{"formula": "hydroxyl-covered monoclinic HfO₂(-111) with OH densities of 2.3 nm⁻² (terminal) and 2.3 nm⁻² (bridging)", "case": "O atom (bonded to C, and to Hf of the surface) of intact adsorbed butanal, coverage = 0.76/nm2", "xc": "HSE06 ΔSCF on r2SCAN+rVV10 geometries", "remark": "its lab check passed, but had no case like this; a bond of the surface opens", "O 1s core-level binding energy (CLBE, from the surface's pre-adsorption vacuum level, aligned to one measured peak) [eV]": 535.60, "XPS chemical shift of O 1s from the substrate component [eV]": 0.41}
{"formula": "isolated Nb adatom on 2 ML of pseudomorphic Nb on Mo(110)", "xc": "r2SCAN+rVV10", "remark": "functionals disagree on its spin; the added element's arrangement is assumed", "distance to the closest Nb atom at the transition state for the easiest surface hop [Å]": 2.53, "adatom height at the transition state of the easiest hop, relative to the clean surface's outermost atom [Å]": 1.97, "q_Bader(TS), lowest-barrier hop [e]": 0.00, "adatom spin moment magnitude (Hirshfeld) at the lowest-barrier hopping saddle point [Bohr magnetons]": 1.67}
{"formula": "three-coordinated Si defect (2 × Si, 1 × O neighbors) near the interface of Si(001) with SiO₂", "case": "1.2 Å into the Si from interface 1, total charge 0, reaction: Si-H + HF → Si-F + H2", "xc": "r2SCAN+rVV10", "remark": "one path at one site in one model; not checked against measurements", "back-reaction barrier, E_b,rev [eV]": 2.33}
{"formula": "amorphous InGaZnO₄ cooled from the melt at 270 K/ps", "case": "O atom (bonded to 2 Ga and 1 Zn; 3.32 Å from the defect) at an O vacancy holding two H (charge +2; as one H on metal and a hydroxyl; the missing O was bonded to 2 In and 2 Ga; nearest metals Ga at 1.8 Å, In at 2.0 Å, Ga at 2.4 Å, In at 2.6 Å and In at 3.7 Å)", "xc": "LAK on r2SCAN geometries", "remark": "such values missed their lab check; a learned potential made the glass", "¹⁷O quadrupolar coupling constant C_Q [MHz]": 4.76}
{"formula": "hexagonal molybdenum disilicide", "case": "substitutional Sn impurity at the Si site (Sn(Si))", "xc": "r2SCAN meta-GGA", "remark": "may be far off, from a poor partition", "net atomic charge of Sn from Bader analysis, defect charge state 0 [e]": 0.22}
{"formula": "c-silicon", "case": "vacancy-C pair (V(Si)–C(Si)), charge +1, spin 1/2, about C3v symmetry, nucleus: Si with 1 C at 1.91 Å and 3 Si at 2.38 to 2.41 Å, 1.91 Å from the atom with the most spin, mean of 3 alike", "xc": "HSE06 hybrid DFT", "remark": "sensitive to the k-mesh", "net spin within the atom's Voronoi cell [electrons]": 0.002, "local s-channel spin population (PAW-sphere projection) [electrons]": -0.004, "local p-channel spin population (PAW-sphere projection) [electrons]": -0.012, "N_d↑ − N_d↓ in the atom's PAW sphere [electrons]": 0.010}
{"formula": "gas-phase reaction Hf(MeCp)2Me(OMe) → Hf(MeCp)2HMe + HCHO", "xc": "ωB97M(2)//PBE0-D3(BJ)", "remark": "not checked against measurements", "reaction enthalpy at 298 K [kJ mol⁻¹]": 232.9}
{"formula": "gaseous ZnCl(OSiH3)⁺", "case": "doublet, cation of: chloro(siloxo)zinc", "xc": "ωB97X-D3(BJ)", "Zn Hirshfeld charge [e]": 0.75, "Cl Hirshfeld charge [e]": -0.17, "Hirshfeld charge on the siloxo ligand [e]": 0.43, "unpaired spin population on zinc from Hirshfeld analysis": 0.02, "unpaired spin population on chlorine from Hirshfeld analysis": 0.00, "Hirshfeld spin population on the siloxo ligand": 0.98}
{"formula": "O-precovered Ru(0001) (0.25 ML, hcp sites, 2×2)", "case": "O atom (bonded to H and C, and to Ru of the surface; donating an H bond to O) of intact adsorbed MeOH, coverage = 0.99/nm2", "xc": "PBEsol ΔSCF on r2SCAN+rVV10 geometries", "binding energy of the O 1s photoemission line (zero at the Fermi level, calibrated using one measured line) [eV]": 533.22}
{"formula": "hydroxylated wurtzite ZnO(0001) (5.6 bridging OH/nm²)", "case": "surface Zn atom (bonded to 5 O; 1.2 Å below the adsorbate-free surface's top heavy atom; one of 2 alike) beside reacted EtSH (split into C2H5S (on Zn) and H (on O)), coverage = 0.92/nm2", "xc": "r2SCAN ΔSCF on r2SCAN+rVV10 geometries", "remark": "its lab check passed, but had no case like this; the slab has an unscreened polarization field; the slab's own field lowers the top's lines by roughly 0.2 eV against the substrate's; other products may be lower", "XPS chemical shift of Zn 2p3/2 from the substrate component [eV]": 0.19, "initial-state Zn 2p3/2 chemical shift referenced to the substrate signal [eV]": -0.17}
{"formula": "HCOO* → CO₂* + H* on W(110)", "xc": "harmonic transition-state theory on r2SCAN+rVV10//rev-vdW-DF2", "remark": "the same calculation in rev-vdW-DF2 missed its lab check on barriers", "log10 k_fwd (s⁻¹) at 200 °C": 7.7, "log10 k_fwd (s⁻¹) at 300 °C": 8.7, "log10 k_fwd (s⁻¹) at 400 °C": 9.5, "log10 of the reverse rate constant in s⁻¹ at 300 °C, per site at unit coverages": 5.2}
{"formula": "dissociative electron attachment to gas-phase IrFCl₃ yielding IrFCl₂⁻ + Cl", "xc": "B2GP-PLYP-D3(BJ)//ωB97X-D3(BJ)", "remark": "not checked against measurements", "0 K thermochemical threshold energy [eV]": -0.84}
{"formula": "zinc-doped Hf₀.₅Zr₀.₅O₂ in the polar Pca2_1 phase, Zn on 3.12% of cation sites with compensating V_O on 1.56% of O sites", "case": "stress-free, one SQS (Zr₁₆Hf₁₅ZnO₆₃), homogeneous switching, polar layers become spacers and spacers become polar", "xc": "r2SCAN+rVV10", "remark": "another path to the same state is lower", "transition-state cell volume normalized per cation site [Å3]": 35.75, "computed E_gap (at the transition state) [eV]": 4.00}
{"formula": "methylated amorphous SiO₂ with 2.8 × 10¹⁴ Si-CH₃/cm² and 1.4 × 10¹⁴ OH/cm² (SiOCH model)", "case": "reaction Ru(tmm)(CO)3 → Ru(tmm)(CO)2* + CO (Ru(tmm)(CO)3 = tricarbonyl(trimethylenemethane)ruthenium) at a full inhibitor layer of bis(dimethylamino)dimethylsilane (bound by SiMe2(NMe2)2 + H* → SiC4H12N* + C2H7N; 0.7 per nm²), at a gas pressure of 10 Pa, in a 1.45 nm² simulation cell", "xc": "transition-state theory on r2SCAN+rVV10", "remark": "not checked against measurements; from a constrained structure, not a true saddle; one patch of a glass that a learned potential made; the constraint may raise the top; the slab may have a lower form; with estimated vibrations", "common logarithm of the net per-site reaction rate in s⁻¹ at 150 °C, competition from other reactions ignored": -26.6, "common logarithm of the net per-site reaction rate in s⁻¹ at 250 °C, competition from other reactions ignored": -21.6, "common logarithm of the net per-site reaction rate in s⁻¹ at 350 °C, competition from other reactions ignored": -18.2}
{"formula": "gaseous BCl(OEt)", "case": "name: chloro(ethoxo)boron", "xc": "CCSD(T)//ωB97X-D3(BJ)", "remark": "not checked against measurements", "VIE [eV]": 8.18, "adiabatic ionization potential [eV]": 6.43, "EA_v [eV]": 0.46, "AEA (anion consists of loosely bound fragments) [eV]": 1.21, "VDE (fragmented anion, loosely held together) [eV]": 4.30}
{"formula": "pair of neutral Mg and Zn atoms in vacuum", "case": "lowest-lying state found, taken as positive with the positive pole at Zn", "xc": "scalar-relativistic r2SCAN", "electric dipole moment at an internuclear distance of 1.8 Å [D]": 0.53, "electric dipole moment at an internuclear distance of 2 Å [D]": 0.39, "electric dipole moment at an internuclear distance of 2.2 Å [D]": 0.26, "electric dipole moment at an internuclear distance of 2.4 Å [D]": 0.15, "electric dipole moment at an internuclear distance of 2.6 Å [D]": 0.05, "electric dipole moment at an internuclear distance of 2.8 Å [D]": -0.03}
{"formula": "gaseous Zr(NH2)3(NMe2)", "case": "name: triamido(dimethylamido)zirconium", "xc": "ωB97M-V//ωB97X-D3(BJ)", "N 2p contribution to the hole orbital after ionisation without geometry relaxation [%]": 70, "H 1s contribution to the hole orbital after ionisation without geometry relaxation [%]": 17, "Zr 4d contribution to the hole orbital after ionisation without geometry relaxation [%]": 8, "r.m.s. radius of the orbital that loses an electron on vertical ionisation [Å]": 1.6}
{"formula": "hydrogenated amorphous silicon carbonitride (SiCN:H) with 39% H (modelled as Si36N22C28H54)", "case": "one H2 molecule", "xc": "r2SCAN on r2SCAN+rVV10 geometries", "remark": "not checked against measurements; the glass is a bond-switching model", "E_sol (most stable site, vs. free gas, < 0 if bound, median of 5 cells) [eV]": -0.03}
{"formula": "amorphous Ga-Zn oxide (Ga:Zn = 1:1)", "case": "Zn atom (bonded to 4 O at 1.91 to 2.06 Å), defect-free, quenched sample 2", "xc": "r2SCAN with semicore states", "remark": "such values missed their lab check; a learned potential made the glass; the sign means little, as η is near 1", "⁶⁷Zn quadrupole coupling C_Q (eQV_zz/h) [MHz]": -22.8}
{"formula": "3C-silicon carbide", "sg": "No. 216", "case": "substitutional Cd impurity at the Si site (Cd(Si)), q = -2, n_def = 1 × 10²⁰ cm⁻³, no scattering by free carriers", "xc": "HSE06 (partly with r2SCAN force constants) + T-matrix and Boltzmann transport", "remark": "the same calculation in r2SCAN missed its lab check on dopants that give free carriers; from a small supercell, whose images affect the defect strongly", "average phonon-defect scattering rate at 2 THz due to the mass difference only [ns⁻¹]": 0.75, "average phonon-defect scattering rate at 3 THz due to the mass difference only [ns⁻¹]": 5.8, "average phonon-defect scattering rate at 4 THz due to the mass difference only [ns⁻¹]": 39, "average phonon-defect scattering rate at 6 THz due to the mass difference only [ns⁻¹]": 340, "average phonon-defect scattering rate at 8 THz due to the mass difference only [ns⁻¹]": 85, "average phonon-defect scattering rate at 12 THz due to the mass difference only [ns⁻¹]": 59}
{"formula": "CF3CH2OH adsorbed on bare Cu(111)", "case": "coverage 1.14 per nm², intact", "xc": "r2SCAN+rVV10", "remark": "this method missed its lab check", "E_ads (negative for stable adsorption) [eV]": -0.50}
{"formula": "Ge replacing Ga, plus added H, near the interface of an amorphous Al₂O₃ layer on amorphous InGa₃Zn₂O₈", "case": "d_int = 2.1 Å (in a-InGa₃Zn₂O₈, from interface #1)", "xc": "r2SCAN meta-GGA", "remark": "one site in one model; this method missed its lab check", "r(O-H) at charge +2 [Å]": 1.002, "ω_e of the O-H stretch, charge state +2 [cm-1]": 2989, "anharmonic O-H stretch LVM frequency, charge state +2 [cm-1]": 2571, "harmonic O-D stretching-mode wavenumber in the +2 charge state [cm-1]": 2176, "anharmonic O-deuterium stretching vibrational frequency in the +2 charge state [cm-1]": 1960}
{"formula": "Sr₃Ti₂O₇ in the Ruddlesden-Popper structure", "case": "film orientation: (001), biaxial strain: +1%, space group: I4/mmm, axes: ideal Ruddlesden-Popper cell with a ≤ b", "xc": "PBEsol on r2SCAN+rVV10 geometries", "remark": "not checked against measurements", "average Born effective charge of Sr along the a axis [e]": 2.43, "mean Sr BEC along b [e]": 2.43, "mean cc component of the Born effective charge tensor of Sr [e]": 2.69, "average Born effective charge of Ti along the a axis [e]": 6.97, "mean Ti BEC along b [e]": 6.97, "mean cc component of the Born effective charge tensor of Ti [e]": 5.95}
{"formula": "beta-gallium(III) oxide", "sg": "No. 12", "case": "Si-C pair (Si(Ga)–C(O)), charge -1, on the O site with 4 Ga at 1.87 to 2.07 Å and the Ga site with 4 O at 1.84 to 1.87 Å, atom: Si with 3 O at 1.69 to 1.70 Å and 1 C at 1.76 Å, part of the defect", "xc": "HSE06 ΔSCF on r2SCAN geometries", "remark": "such values missed their lab check; the frozen core may make Si's shifts 10 to 20% too large", "Si 2p XPS chemical shift vs. Si on the Ga site (q = +1) [eV]": -1.85}
{"formula": "(111) surface of TiN with a full oxygen overlayer where the next nitrogen layer would lie and hydrogen on every third oxygen atom", "case": "N atom (in C8H27MoN4; bonded to 2 C and Mo) of reacted Mo(NMe2)4 (turned into C8H27MoN4 (with H3 from the slab, on O)), coverage = 1.08/nm2", "xc": "PBEsol ΔSCF on r2SCAN+rVV10 geometries", "remark": "its lab check passed, but had no case like this; an idealized termination; other products may be lower; the hole is probably overscreened in this small cell; a charge-transfer final state, so the main line may lie higher", "binding energy of the N 1s photoemission line (zero at the Fermi level, calibrated using one measured line) [eV]": 398.99, "XPS chemical shift of N 1s from the substrate component [eV]": 1.55}
{"formula": "tetragonal pentamolybdenum trisilicide", "sg": "No. 140", "case": "(101) single crystal, transport along [11-1], fully diffuse surface scattering (p = 0)", "xc": "r2SCAN + a Boltzmann size-effect model", "remark": "not checked against measurements; its bulk resistivity comes from a calculation that missed its lab check", "thin-film resistivity at 295 K and 5 nm thickness [μΩ·cm]": 54.8, "thin-film resistivity at 295 K and 10 nm thickness [μΩ·cm]": 47.4, "thin-film resistivity at 295 K and 20 nm thickness [μΩ·cm]": 43.8}
{"formula": "wurtzite-type GaN with lanthanum substituted on 16.7% of the cation sites", "case": "(0001) film, -2% epitaxial strain, one Ga₄₀La₈N₄₈ SQS supercell, single-domain state", "xc": "DFT (PBEsol)", "remark": "not checked against measurements", "C11 [GPa]": 265, "C12 [GPa]": 142, "C13 [GPa]": 110, "C33 [GPa]": 291, "C44 [GPa]": 57}
{"formula": "unsupported w-GaN(0001) film (P6_3mc, 10 cation layers)", "case": "cell: 2×2, cell area: 35 Å², adsorbates per cell: 3 × (F⁻ on positive face + H⁺ on negative face)", "xc": "r2SCAN+rVV10", "remark": "not checked against measurements", "cation sublattice layer spacing L1–L2 (L1 at the positive face of the polarization P) [Å]": 2.592, "cation sublattice layer spacing L2–L3 (L1 at the positive face of the polarization P) [Å]": 2.596, "cation sublattice layer spacing L3–L4 (L1 at the positive face of the polarization P) [Å]": 2.595, "cation sublattice layer spacing L4–L5 (L1 at the positive face of the polarization P) [Å]": 2.594, "cation sublattice layer spacing L5–L6 (L1 at the positive face of the polarization P) [Å]": 2.593, "cation sublattice layer spacing L6–L7 (L1 at the positive face of the polarization P) [Å]": 2.593}
{"formula": "the reaction Al(C2H5)3F* → Al(C2H5)3* + F* on Al-terminated Al3Ti(110)", "xc": "harmonic transition-state theory on rev-vdW-DF2", "remark": "this method missed its lab check on barriers; only an estimate, as no saddle converged; a reactant or product has no intact minimum", "log10 k_fwd (s⁻¹) at 200 °C": 5.0, "log10 k_fwd (s⁻¹) at 300 °C": 6.5, "log10 k_fwd (s⁻¹) at 400 °C": 7.5}
{"formula": "intermediate of the gas-phase ligand exchange Ru(Me-amd)2(CO)2 + Si2H6 → RuH(Me-amd)(CO)2 + CH3NC(CH3)N(CH3)SiH2SiH3", "case": "singlet, with both the old and the new bonds; Me-amd: N,N'-dimethylacetamidinate", "xc": "ωB97M-V//ωB97X-D3(BJ)", "remark": "not checked against measurements", "H(298 K) − ΣH(free reactants, 298 K) [kJ mol⁻¹]": -10.6}
{"formula": "perovskite-type CaTiO₃ with 1 Ca atom and 1 O atom removed from a cell of 8 formula units", "case": "lowest-energy configuration found, zero stress, space group P1, pseudocubic axes a ≤ b ≤ c, single-domain response at 0 K and constant strain", "xc": "DFT (PBEsol)", "remark": "the same calculation in r2SCAN+rVV10 missed its lab check; functionals disagree over twofold along one direction; functionals give different space groups; the cell is polar, so this may be a frozen ferroelectric's response; r2SCAN+rVV10 overestimates undoped CaTiO3's permittivity", "mean static dielectric constant ε_0": 73.5, "static dielectric constant ε_0 in the a direction": 74.3, "static dielectric tensor component ε_bb": 46.6, "static dielectric constant along c": 99.7}
{"formula": "oxygen vacancy in 3:1:2 amorphous In-Ga-Zn oxide (In:Ga:Zn cation ratio)", "case": "sample-averaged value", "xc": "DD-PBE0", "remark": "a learned potential made the glass; not checked against measurements; some of its traps are shallow in r2SCAN, and may ionise in a larger cell", "(+2/0) charge transition level below the conduction band minimum, between the most stable site of each charge state [eV]": -0.09}